Computed values

crystal  system  functional  remark  result
wurtzite CdS (P63mc) with Br on 2.78% of the S sites (5.5×10²⁰ cm⁻³)  periodic array of neutral dopants, at the undoped r2SCAN+rVV10 lattice, no spin-orbit coupling  DFT (r2SCAN)  not checked against measurements  dopant scattering potential for electrons (rms matrix element times cell volume, between states 0.47 Å⁻¹ apart and 0.85 eV from the band edge) 47 eV Å³
wurtzite-phase CdS (P6_3mc) with an Al concentration of 5.5×10²⁰ cm⁻³ (2.78% of the Cd sites)  non-SOC calculation, ordered array of charge-neutral dopants, undoped r2SCAN+rVV10 cell parameters  LAK on r2SCAN geometries  not checked against measurements  dopant scattering potential for electrons (rms matrix element times cell volume, between states 0.47 Å⁻¹ apart and 0.85 eV from the band edge) 60 eV Å³
tellurium-doped 2H-MoSe₂ (P63/mmc) at a doping level of 6.7×10²⁰ atoms/cm³ (2.08% Se-site substitution)  neutral dopants periodically arranged in the layered bulk, cell fixed to the undoped r2SCAN+rVV10 one, spin-orbit interaction omitted  LAK on r2SCAN+rVV10 geometries  not checked against measurements  dopant scattering potential for electrons (rms matrix element times cell volume, between states 0.63 Å⁻¹ apart and 0.01 eV from the band edge) 4 eV Å³
Bi-substituted ZnO (P63mc, Zn-site dopant fraction 2.78%, dopant concentration 1.2×10²¹ cm⁻³)  without spin-orbit coupling, periodic arrangement of neutral dopant atoms, undoped bulk r2SCAN cell dimensions  TASK on r2SCAN geometries  not checked against measurements  dopant scattering potential for electrons (rms matrix element times cell volume, between states 0.60 Å⁻¹ apart and 1.05 eV from the band edge) 150 eV Å³
wurtzite CdS (P6₃mc) with an Al-for-Cd substitution of 6.25%, 1.2×10²¹ per cm³  non-SOC calculation, ordered array of charge-neutral dopants, undoped r2SCAN+rVV10 cell parameters  TASK on r2SCAN geometries  not checked against measurements  dopant scattering potential for electrons (rms matrix element times cell volume, between states 0.47 Å⁻¹ apart and 0.85 eV from the band edge) 80 eV Å³
wurtzite-phase CdS (P6_3mc) with an I concentration of 2.8×10²⁰ cm⁻³ (1.39% of the S sites)  non-SOC calculation, ordered array of charge-neutral dopants, undoped r2SCAN+rVV10 cell parameters  LAK on r2SCAN geometries  not checked against measurements  dopant scattering potential for electrons (rms matrix element times cell volume, between states 0.31 Å⁻¹ apart and 0.46 eV from the band edge) 130 eV Å³
MgZnO2 (Pmc21) with Si on 6.25% of the Zn sites (1.3×10²¹ cm⁻³)  ordered alloy, periodic array of neutral dopants, at the undoped r2SCAN lattice, no spin-orbit coupling  TASK on r2SCAN geometries  not checked against measurements  dopant scattering potential for electrons (rms matrix element times cell volume, between states 0.74 Å⁻¹ apart and 1.26 eV from the band edge) 43 eV Å³